Simulation summary

MgHgBeS3 in P3m1 by PBEsol => Debye temperature from elastic constants 259.6 K
LaSi$_{2}$Zn in P2$_{1}$/m, uniaxial strain ∥ [100]: -0.75% by r2SCAN => volume 19.9 A^3/atom
ordered ScAs$_{0.5}$Sb$_{0.5}$ in R$\bar{3}$m by PBEsol => ΔE$_{f}$ -1.18 eV atom⁻¹
Fe$_{2}$IrZn in Cmmm, 120° spiral spin structure by LDA => DOS near E$_{F}$ (about ±0.4 eV) 1.160 states/eV per atom, largest local magnetic moment (spin contribution) 1.976 μ_B, energy relative to the FM-initialized state 54.46 meV per Fe atom
As$_{4}$BiS$_{4}$Sb$_{3}$ in Cm by r2SCAN+D3(BJ) => volume 24.8 A^3/atom
CuRuScSn in F$\bar{4}$3m, with the lattice vectors of ScCoCuSn by r2SCAN => C44 87.05 GPa, Poisson's ratio (Hill) 0.378, v$_{L}$ (polycrystal) 5.423 km/s, transverse elastic wave velocity in the polycrystal 2.402 km/s, Debye temperature from elastic constants 324.9 K
Co$_{5}$PtTaTi in Pmm2 by r2SCAN => Debye temperature from elastic constants 500.9 K
carbon diselenide in Cmce by HSE06 => strong optical absorption onset E$_{onset}$ at 10 μm⁻¹ 3.094 eV, 589 nm reflectivity 19.29 %, refractive index at 589 nm 2.566, imaginary part of the refractive index at 589 nm 0.000, refractive index at 193 nm 1.620, imaginary part of the refractive index at 193 nm 0.278
Al$_{4}$C$_{6}$V$_{3}$ in R$\bar{3}$m by SevenNet-l3i5 (machine-learned potential) => ΔE$_{f}$ -0.18 eV atom⁻¹
As$_{3}$Ga$_{3}$In$_{2}$N$_{3}$Sb in P31m by r2SCAN => ρ$_{calc}$ 5.924 g/cc, average nearest-neighbour interatomic distance 2.192 angstrom, cell parameter a 5.477 angstrom, unit-cell parameter c 8.927 angstrom, mean first-shell distance at the In site 2.238 angstrom
MgIn2SiO6 in R-3, on the lattice of MgY2SiO6 by TASK => CBM effective mass 0.35 mₑ
CaMnO$_{8}$STe in P3m1 by PBEsol => volume 14.3 A^3/atom
Cu$_{2}$In$_{5}$ in C2/m by LDA => theoretical electronic band gap 0.00 eV
ordered Zr$_{0.875}$Ti$_{0.125}$Si in Cm by PBEsol => DOS near E$_{F}$ (about ±0.4 eV) 0.321 states/eV per atom
Mn3B4 in Immm, -1.6% biaxial strain in the (100) plane by r2SCAN-L => theoretical electronic band gap 0.00 eV [experiment: unstrained Mn3B4 (Immm): band gap 0 eV (metallic, no gap)]
TiSnNbS6 in P-31c by r2SCAN+rVV10 => volume 21.1 A^3/atom